First-principles data

We ran DD-PBE0 on HSE06 geometries on a pair made of an Y substitutional on Hf and a vacancy on the O sublattice in o-HfO$_2$ in Pca2$_1$, no. 29 (charge +2, spin 1/2, on the O site with 3 Hf at a mean 2.10 Å, about C1 symmetry, nucleus: Hf with 7 O at 2.05 to 2.21 Å, 2.13 Å from the atom with the most spin) (remark: the electron may be partly the host's own) and found that its net spin on the atom (in its Voronoi cell) is -0.019 electrons.

When Sc on Si's site next to Si on C's site in 4H-SiC in P63mc (4H polytype, charge 0, spin 1/2, on the quasi-cubic site of C and the quasi-cubic site of Si, about C3v symmetry, nucleus: Si with 3 Si at 2.17 to 2.18 Å and 1 Sc at 2.53 Å, part of the defect and with the most spin) is calculated with HSE06, the net spin on the atom (in its Voronoi cell) is 0.472 electrons, the net s spin on the atom (in its PAW sphere) is 0.019 electrons, the net p spin on the atom (in its PAW sphere) is 0.205 electrons and the net d spin on the atom (in its PAW sphere) is 0.002 electrons.

When a pair made of a substitutional Pt atom and a substitutional Se atom in Si (charge 0, spin 1, about C3v symmetry, nucleus: Si with 3 Si at 2.34 to 2.36 Å and 1 Se at 2.42 Å, 3.92 Å from the atom with the most spin, mean of 3 alike) is calculated with PBEsol on HSE06 geometries (remark: the ground state is unsure; a mean over unlike nuclei or directions; not a gapped ground state in this method; sensitive to the k-mesh), the net spin on the atom (in its Voronoi cell) is 0.081 electrons.